crystal, space group, system, method, remark, substitution energy [eV]
TiRhCu4, F-43m, "Nb substituting for Ti, 1 in 4", HSE06, -, 0.2
fluorite-type PtIn2, -, "point defect Mn_Pt, 1 out of 8", PET-OMat-S (machine-learned potential), -, 2.2
Pd2Au3Cu, C2/m, "Co substituting for Pd (site 1 of 3), 1 in 12", r2SCAN, doubtful, 0.6
Mg2ZrIr3, P2/m, "Ti substituting for Zr, 1 in 8", r2SCAN+SOC, doubtful: it includes the strain energy of another functional's geometry, 0.0
silver bismuth selenide Ag3BiSe4, "I-42m, No. 121", "point defect Hg_Ag (site 1 of 2), 1 out of 12", r2SCAN+SOC, doubtful: it includes the strain energy of another functional's geometry, -0.4
platinum germanide Pt2Ge, "I4/mmm, No. 139", "point defect Al_Ge, 1 out of 8", LDA, doubtful: it includes the strain energy of another functional's geometry, -1.2
c-Zr3N4, -, "point defect Pb_Zr, 1 out of 12", r2SCAN+rVV10+SOC, -, 7.9
LaRh2Zn5 intermetallic, "Immm, No. 71", "point defect Ag_Zn (9-fold site), 1 out of 20", PET-MAD-S 1.6 (machine-learned potential), -, 0.5
cotunnite HfO2, "Pnma, No. 62", "point defect Pd_Hf, 1 out of 8", r2SCAN, -, 10.8
Ca2LaAgF8, I4/mmm, "Sr substituting for Ca, 1 in 4", HSE06, doubtful: it includes the strain energy of another functional's geometry, -0.1
geikielite (MgTiO3), -, "point defect Be_Mg, 1 out of 8", r2SCAN+rVV10, -, 1.4
ilmenite-type ZnSnO3, -, "point defect Re_Zn, 1 out of 8", r2SCAN, doubtful, 3.6
ScIrRh6 intermetallic, "Fm-3m, No. 225", "point defect Zr_Sc, 1 out of 4", HSE06, -, 0.0
gallium telluride Ga7Te10, "R32, No. 155", "point defect Cu_Te (site 1 of 5), 1 out of 20", PET-OMat-S (machine-learned potential), -, 2.6
Mg5Y3 intermetallic, "Cmmm, No. 65", "point defect Zn_Mg (site 3 of 3), 1 out of 20", PBEsol, -, -0.4
RhAl3 intermetallic, "P42/mnm, No. 136", "point defect Fe_Rh, 1 out of 8", AM05, doubtful: it includes the strain energy of another functional's geometry, 1.0